DFT results

Zr13Pd11Cu2Pb13 in R3
functional: r²SCAN
formation enthalpy: -0.55 eV atom⁻¹

CoWB in C2/m
functional: r²SCAN
formation enthalpy: -0.31 eV atom⁻¹